DFT results

Task: estimate the r2SCAN result for tetragonal RbPd2HgTl intermetallic (I-4m2).
Answer: magnetization M 0.00 μB/atom

Task: estimate the HSE06 result for rhombohedral Li2WO4 (lithium tungsten oxide) (R-3).
Answer: magnetization M 0.00 μB/atom

Task: estimate the r2SCAN result for tetragonal Ir2MnSn intermetallic (I4/mmm).
Answer: magnetization M 0.00 μB/atom

Task: estimate the r2SCAN result for orthorhombic ZrSe2S (Pnma).
Answer: magnetization M 0.00 μB/atom

Task: estimate the r²SCAN+rVV10 result for monoclinic CaIBr (C2/m).
Answer: magnetization M 0.00 μB/atom

Q: What does r²SCAN+U give for Yb2Be2NiSi2O10 (P21/c) (remark: the magnetic order is undecided)?
A: The magnetization M is 0.00 μB/atom.

Task: estimate the r2SCAN result for TaW3C (P4/mmm).
Answer: magnetization M 0.00 μB/atom

Q: What does r2SCAN give for NaRu2Si2 (I4/mmm)?
A: The magnetization M is 0.00 μB/atom.

Q: What does r2SCAN give for orthorhombic NaBeN (sodium beryllium nitride) (Cmce)?
A: The magnetization M is 0.00 μB/atom.

Q: What does PBE give for orthorhombic CsCu3TiSe4 (cesium copper titanium selenide) (Ama2)?
A: The magnetization M is 0.00 μB/atom.

Task: estimate the r2SCAN result for trigonal ZrPd3Cd2 intermetallic (P-3m1).
Answer: magnetization M 0.00 μB/atom

Q: What does PBE give for orthorhombic CH3B3O3 (I2_12_12_1)?
A: The magnetization M is 0.00 μB/atom.

Q: What does r2SCAN give for RbPdAuCl4 (Pnma)?
A: The magnetization M is 0.00 μB/atom.

Q: What does PBE give for wurtzstannite ZnCu2SiSe4?
A: The magnetization M is 0.00 μB/atom.

Q: What does rev-vdW-DF2 give for triclinic SbSiSeS2 (P-1)?
A: The magnetization M is 0.00 μB/atom.

Task: estimate the PBE result for cubic Dy3Mg13 intermetallic (Im-3m) (remark: 4f moments left out).
Answer: magnetization M 0.00 μB/atom

Task: estimate the PBE result for tetragonal K2NiO2 (potassium nickel oxide) (I4/mmm).
Answer: magnetization M 0.00 μB/atom

Q: What does PBE give for tetragonal Sc2IrAuSb2 (scandium iridium gold antimonide) (I-42d)?
A: The magnetization M is 0.00 μB/atom.

Q: What does r²SCAN+rVV10 give for rhombohedral Ba2PCl (R-3m)?
A: The magnetization M is 0.00 μB/atom.

Q: What does r²SCAN+D4 give for monoclinic COSCl2 (P2_1/c)?
A: The magnetization M is 0.00 μB/atom.

Q: What does r²SCAN+U give for Na2UF6 (P4/nmm) (remark: the magnetic order is undecided)?
A: The magnetization M is 0.00 μB/atom.

Task: estimate the PBE result for orthorhombic Rb3TlSn4 intermetallic (Ama2).
Answer: magnetization M 0.00 μB/atom

Q: What does r²SCAN+rVV10 give for CaPm4S4 (P3m1) (remark: 4f moments left out)?
A: The magnetization M is 0.00 μB/atom.

Q: What does PBE give for GaSCl (P-421m)?
A: The magnetization M is 0.00 μB/atom.